Simulation summary

Crystal; System; Theory; Remark; Trap energy E_T − E_V for the +2/+1 transition, referenced to the Si valence band [eV]; E_CBM(Si) − ε(+2/+1) [eV]; (+2/+1) charge transition level above the VBM of amorphous SiO₂ [eV]; Conduction band minimum of amorphous SiO₂ minus the (+2/+1) charge transition level [eV]
vacant Si site near the boundary between SiO₂ and a Si(110) substrate; d = 8.6 Å into Si from interface 1, 4 bonded Si neighbours; HSE06 hybrid DFT; "one site in one model; one charge is only metastable; this method missed its lab check"; -0.14; 1.27; 3.41; 4.06